## F_O in amorphous Ga-Zn oxide (Ga:Zn = 1:1), at an O site with original Ga–O bond lengths of 1.88, 1.88 and 1.97 Å
r²SCAN results
remark: a learned potential made the glass; not checked against measurements; one site in one model
Fermi level, counted upwards from the conduction band minimum, at which the ion takes two electrons and parts into a neutral O vacancy and a distant ion (charge +1): 0.26 eV

## F_O in amorphous Ga-Zn oxide (Ga:Zn = 2:1), on a host O site, original nearest neighbours Ga (1.82 Å), Ga (1.95 Å) and Zn (1.98 Å)
HSE06 (relaxed in HSE06) results
remark: a learned potential made the glass; not checked against measurements; one site in one model
Fermi level, counted upwards from the conduction band minimum, at which the ion takes two electrons and parts into a neutral O vacancy and a distant ion (charge +1): 0.15 eV